{"compound": "hydroxylated monoclinic HfO2(-111) surface (2.3 terminal OH/nm², 2.3 bridging OH/nm²)", "system": "surface O atom (bonded to 2 Hf, and to Cu of the adsorbate; 0.7 Å below the adsorbate-free surface's top heavy atom) beside the adsorbed product of the step O-H* + Cu(hfac)(vtms) → O-Cu(vtms)* + Hhfac (vtms = vinyltrimethylsilane), coverage 0.76 × 10¹⁴ cm⁻²", "method": "r²SCAN on r²SCAN+rVV10 geometries", "remark": "the product may have lower forms", "ground-state Bader charge of O [e]": -1.26}
{"compound": "bare monoclinic ZrO2(-111)", "system": "O atom (bonded to C; 5.3 Å above the adsorbate-free surface's top heavy atom) of intact adsorbed W(CO)6, coverage 0.75 per nm²", "method": "r²SCAN on r²SCAN+rVV10 geometries", "ground-state Bader charge of O [e]": -1.14, "Bader charge of O with the core hole (hole charge included) [e]": -0.68, "increase in the adsorbate's Bader electron population with the core hole (an overestimate of the charge transfer)": 0.16}
{"compound": "amorphous SiO2 with a surface OH density of 4.1 nm⁻²", "system": "surface O atom (bonded to Si, and to N of the adsorbate; 1.1 Å below the adsorbate-free surface's top heavy atom) beside adsorbed atomic N, coverage 0.69 × 10¹⁴ cm⁻²", "method": "r²SCAN on r²SCAN+rVV10 geometries", "remark": "one small patch, and a learned potential made the glass; the surface is metastable, as it has a lower form; a bond of the surface opens", "ground-state Bader charge of O [e]": -0.94, "Bader charge of O with the core hole (hole charge included) [e]": -0.56, "m_spin at the O site (ground state) [μ_B]": 0.18, "local spin magnetic moment on O in the core-hole state [μ_B]": 0.05}
{"compound": "hexagonal La2O3", "space_group": "P-3m1", "system": "Cr on La's site, charge +3", "method": "r²SCAN", "q_Bader(O) averaged over 2 atoms 1.6 Å from the defect center [e]": -0.94, "q_Bader(O) for one atom 1.7 Å from the defect center (lower of 2 distinct values at this distance) [e]": -1.06, "Bader charge on a single O atom at 1.7 Å from the defect centre, the higher of 2 distinct values there [e]": -0.94, "q_Bader(La) averaged over 2 atoms 3.5 Å from the defect center [e]": 2.08, "net Bader charge of one oxygen atom located 3.5 Å from the centre of the defect [e]": -1.38, "q_Bader(O) averaged over 2 atoms 3.6 Å from the defect center [e]": -1.38}
{"compound": "ordered Hf0.5Zr0.5O2", "space_group": "Pc", "system": "tungsten-carbon pair (W_{Hf}–C_{O}), polar orthorhombic, layer-by-layer Hf/Zr ordering on (001), defect charge 0, O site (nearest neighbors: 2 Hf at 2.04–2.13 Å, 1 Zr at 2.17 Å)", "method": "r²SCAN", "net Bader charge of one oxygen atom located 2.2 Å from the centre of the defect [e]": -1.28, "net Bader charge of one oxygen atom located 2.3 Å from the centre of the defect [e]": -1.27, "net Bader charge of one oxygen atom located 2.4 Å from the centre of the defect [e]": -1.30, "net Bader charge of one oxygen atom located 2.5 Å from the centre of the defect [e]": -1.30, "net Bader charge of one oxygen atom located 2.6 Å from the centre of the defect [e]": -1.30, "net Bader charge of one zirconium atom located 2.9 Å from the centre of the defect [e]": 2.60}
{"compound": "anatase (O2Ti)", "system": "yttrium-aluminum pair (Y_{Ti}–Al_{Ti}), defect charge of 0", "method": "r²SCAN", "net Bader charge of one oxygen atom located 3.1 Å from the centre of the defect [e]": -1.20, "q_Bader(Ti) averaged over 2 atoms 3.5 Å from the defect center [e]": 2.32, "net Bader charge of one oxygen atom located 3.6 Å from the centre of the defect [e]": -1.31, "net Bader charge of one oxygen atom located 4.1 Å from the centre of the defect [e]": -1.19, "net Bader charge of one oxygen atom located 5.9 Å from the centre of the defect [e]": -1.12}
{"compound": "hydroxylated (0001) surface of wurtzite ZnO with 5.6 bridging OH groups per nm²", "system": "surface O atom (bonded to Zn, and to Sn of the adsorbate; 0.6 Å above the adsorbate-free surface's top heavy atom) beside the adsorbed product of the step O-H* + SnI4 → O-SnI3* + HI, coverage 0.92 × 10¹⁴ cm⁻²", "method": "r²SCAN on r²SCAN+rVV10 geometries", "remark": "the slab has an unscreened polarization field; the product may have lower forms", "ground-state Bader charge of O [e]": -1.16, "Bader charge of O with the core hole (hole charge included) [e]": -0.75}
{"compound": "alpha-Al2O3", "space_group": "R-3c", "system": "hydrogen-lanthanum pair (H_{i}–La_{Al}), charge +1, atom: O with 1 H at 0.99 Å, 3 Al at 1.93 to 2.15 Å and 1 La at 2.59 Å, 1.0 Å from the defect", "method": "r²SCAN", "ground-state Bader charge of O [e]": -1.55, "defect-induced change in the Bader charge on oxygen [e]": 0.12}